crystal, system, functional, backward pull on the Br atom 17.18 fs into the trajectory [eV/Å], backward pull on the Br atom 37.69 fs into the trajectory [eV/Å], backward pull on the Br atom 62.6 fs into the trajectory [eV/Å], backward pull on the Br atom 87.82 fs into the trajectory [eV/Å], backward pull on the Br atom 123.06 fs into the trajectory [eV/Å], backward pull on the Br atom 158.93 fs into the trajectory [eV/Å]
"initially bare Cu(110), then modified (added Br: 2.8 per nm²)", "recoil ejection of Br from the surface, kick along the outward normal to the Br atom, which has 2 Br-Cu bonds to the surface and is outermost, 0.72 nm² cell at 0 K, one trajectory after a recoil of 3.941 eV", r2SCAN molecular dynamics, 1.85, 1.74, 1.24, 0.81, 0.37, 0.20